DFT results

Crystal & System & Functional & Remark & C_Q (e²qQ/h) of ¹⁷O [MHz] \\
\hline
low-density amorphous InGaZnO4 (5.53 g/cm³) & O atom (bonded to 1 In and 2 Ga; 2.98 Å from the defect) at an O vacancy holding one H (charge +1; as H on metal; the missing O was bonded to 1 Ga and 2 Zn; nearest metals Ga at 1.7 Å, Zn at 2.0 Å, Ga at 3.0 Å, Zn at 3.1 Å and Ga at 3.7 Å) & HSE06 on r2SCAN geometries & such values missed their lab check; a learned potential made the glass & 5.28 \\